O vacancy in amorphous In–Ga–Zn–O with a cation ratio In:Ga:Zn of 1:1:2, S7 (162-atom structural model) by HSE06 (relaxed in HSE06) (remark: a learned potential made the glass; not checked against measurements; the RPA puts such levels lower in energy) => trap depth below EC of the (+2/0) level, with the energetically preferred site taken for each charge -0.08 eV
gas-phase ligand exchange Ru(C2H5)Cp(CO)2 + Al(CH3)3 → Ru(CH3)Cp(CO)2 + Al(C2H5)(CH3)2 by r²SCAN-D4//ωB97X-D3(BJ) (remark: not checked against measurements; a lower saddle may exist) => 298 K enthalpy of the transition structure for elementary step 2 of 2 on the singlet PES relative to infinitely separated reactants 120.3 kJ/mol
reduced-density amorphous InGaZnO4 (ρ = 5.24 g cm⁻³), O atom (bonded to 2 Ga and 2 Zn; 3.98 Å from the defect) at interstitial H (charge -1; as a hydroxyl; nearest metals In at 2.4 Å, In at 2.5 Å, Zn at 2.6 Å, Zn at 2.8 Å and Ga at 3.1 Å) by r2SCAN meta-GGA (remark: such values missed their lab check; a learned potential made the glass; metals trap two of the electrons, and in HSE06 such forms are almost never as stable as charge +1; includes a lasting rearrangement of the glass) => ¹⁷O quadrupolar coupling constant C_Q 2.65 MHz, electric-field-gradient (EFG) asymmetry η 0.56
NiAl(110) (clean surface), O atom (bonded to H and C, and to Al of the surface) of intact adsorbed iPrOH, at a coverage of 1.08/nm² by PBEsol ΔSCF on r²SCAN+rVV10 geometries (remark: its lab check passed, but had no case like this) => oxygen 1s electron binding energy below the Fermi level after calibration against a single experimental peak 533.63 eV
MoO2I2(a) → MoOI2(a) + O(a) on the Si-terminated (110) face of Mo5Si3 by harmonic transition-state theory on rev-vdW-DF2 (remark: this method missed its lab check on barriers; it probably has a faster way to split) => log10(kf/s⁻¹) at 200 °C 9.0, log10(kf/s⁻¹) at 300 °C 9.6, log10(kf/s⁻¹) at 400 °C 10.0, log₁₀(k_−1/s⁻¹), reverse step, per site with θ = 1 for each reacting adsorbate, T = 300 °C 0.8, log10 of the fraction of gas-phase collisions with the surface that lead to reaction at 300 °C 0.0
P63mc phase of GaN incorporating 2.7×10²¹ Mg atoms per cm³ in place of 6.25% of its Ga atoms, periodic dopants in charge state q = 0, undoped lattice parameters from r2SCAN, w/o SOC by HSE06 on r²SCAN geometries (remark: this method missed its lab check) => calculated doped-minus-undoped band gap difference using the host-like band edges -0.051 eV
polar orthorhombic (Pca21) ZrO2 with Gd on 6.25% of the cation sites and compensating vacancies on 1.56% of the O sites, lattice-matched to the polar phase's (001) plane under +2% biaxial strain, own minimum-energy orientation, cation disorder from a single Zr30Gd2O63 SQS by r²SCAN+rVV10 => cell volume normalized per cation site 35.11 Å3, mean in-plane stress (tensile positive) 5.6 GPa
the aqueous cleavage of the Si-Si bond of Si(OH)3-SiH3 (a cluster model of silicon) by HF2⁻ with NH4⁺, 3 further explicit waters, etchant at 1 mol/L, its parts already together, associative path by ωB97M-V/SMD//B3LYP-D4 (remark: this method missed its lab check) => maximum Gibbs energy rise from the reactants or any minimum to a later transition state at 25 °C 73.9 kJ/mol, decadic logarithm of the Eyring–Polanyi rate per bond in s⁻¹ at 25 °C with the pre-formed etchant complex at 1 mol dm⁻³ -0.1
dissociative ionization of gaseous Hf(SiH3)Cl3 into Hf(SiH3)Cl2 + Cl⁺ + 2 e⁻ by electron impact by r²SCAN-D4//ωB97X-D3(BJ) (remark: not checked against measurements) => thermochemical threshold Eth(0 K) 18.50 eV
adsorbed NO on the Mo–Si-terminated t-MoSi2(110) surface (t = tetragonal) by rev-vdW-DF2 (remark: this method missed its lab check on binding energies; some starts fell apart, so it may be short-lived) => harmonic free energy of adsorption at 10 Pa and 200 °C -1.91 eV, harmonic free energy of adsorption at 10 Pa and 300 °C -1.64 eV, harmonic free energy of adsorption at 10 Pa and 400 °C -1.38 eV
Ba (Fm-3m), r2SCAN structure by HSE06 hybrid DFT (remark: this method found a gap on its coarse mesh, which may be false; the lattice has imaginary phonons at 295 K in one or more functionals) => vF (Fermi-surface average) 3.57 ×10⁵ m/s
Si, defect pair of an interstitial C atom and an interstitial F atom, charge 0, spin 1/2, about Cs symmetry, nucleus: C with 3 Si at 1.79 to 1.87 Å, part of the defect and with the most spin by DD-PBE0 on HSE06 geometries (remark: sensitive to the k-mesh) => ¹³C Fermi contact term a 44.5 MHz, axial component b of the carbon-13 hyperfine tensor (A∥ = a + 2b) 45.4 MHz, Voronoi spin population of the atom 0.512 electrons
O/Ni(111) adlayer system with atomic O, 0.85 nm² surface supercell by r²SCAN+rVV10//rev-vdW-DF2 (remark: not checked against measurements; its magnetic state may differ from rev-vdW-DF2's) => average formation energy per adsorbate at a coverage of 10.6 nm⁻², relative to gas-phase O2 -2.11 eV
copper–ligand bond scission Cu(CH3C(O)CHC(CH2)O)* → Cu* + CH3C(O)CHC(CH2)O* on Al-terminated θ-CuAl2(001) by harmonic transition-state theory on r²SCAN+rVV10//rev-vdW-DF2 (remark: the same calculation in rev-vdW-DF2 missed its lab check on barriers; the surface itself rearranges) => log₁₀(k_−1/s⁻¹), reverse step, per site with θ = 1 for each reacting adsorbate, T = 300 °C 2.7
Al(CH3CH(CH2)CH3)2Cp adsorbed on Al-terminated γ-TiAl(110) by r²SCAN+rVV10//rev-vdW-DF2 (remark: the same calculation in rev-vdW-DF2 missed its lab check on binding energies; some starts fell apart, so it may be short-lived; the slab's lower magnetic state isn't used) => harmonic free energy of adsorption at 10 Pa and 200 °C 0.60 eV, harmonic free energy of adsorption at 10 Pa and 300 °C 0.91 eV, harmonic free energy of adsorption at 10 Pa and 400 °C 1.23 eV
SiH2F2(a) → SiHF2(a) + H(a) on the Si-terminated (111) face of CoSi2 by rev-vdW-DF2 (remark: not checked against measurements) => energy change of the surface reaction, each species adsorbed on its own -0.98 eV